Simulation summary

r²SCAN+rVV10 predicts that tetragonal BiBaSe₂F [P4/nmm, #129] has a nearest-neighbour bond length d(Bi–Se) of 2.61 Å and a nearest-neighbour bond length d(Ba–F) of 2.63 Å. r²SCAN+U predicts that monoclinic V₂ZnO₄ [Cm, #8] has a bulk modulus B of 191 GPa. DFT-r2SCAN gives monoclinic NiMgSi₂ [P2₁/m, #11] a shear modulus G of 48.1 GPa, an E-modulus of 126 GPa, a Poisson's ratio of 0.32, a density of 3.92 g cm⁻³, a B of 109 GPa and a universal anisotropy index A^U of 2.8. r²SCAN+rVV10 gives trigonal InCd₂Cs₃Br₈ [P3̄m1, #164] an electron DOS effective mass of 0.64 m_e, an effective density of states in the conduction band at 300 K of 1.3e+19 cm⁻³, an energy distance from the lowest conduction band to the next of 0.99 eV, a mh of 1.5 m_e, a mh* (DOS) of 2.5 m_e and a NV (300 K) of 9.8e+19 cm⁻³. r²SCAN+U gives hexagonal InFeO₃ an electron DOS effective mass of 4.2 m_e, an effective density of states in the conduction band at 300 K of 2.2e+20 cm⁻³, a ΔE to next CB (same spin) of 0.00 eV, a mh of 5.9 m_e, a mh* (DOS) of 7.4 m_e and a NV (300 K) of 5.1e+20 cm⁻³. r²SCAN+U predicts that monoclinic Ti₃Mn₅CaSr₇O₂₄ [Cm, #8] has a volume per atom of 11.3 Å³/atom. DFT-r2SCAN gives hexagonal Sn₂NiSc₆ [P6̄2m, #189] a bulk modulus B of 77 GPa. DFT-r2SCAN predicts that tetragonal Be₁₂Cr [I4/mmm, #139] has a spectral position of the reflectivity minimum of 540 nm and a minimum reflectance of the dip of 45 %.